Calculated properties

[r2SCAN] Ta3B2 (P4/mbm), Hf substituting for Ta (12-fold site), 1 in 24: substitution energy E_sub = 0.82 eV
[HSE06] SrMgZn2F8(010) slab (Cmmm), film thickness 7.0 Å: γ_surf = 0.35 J m-2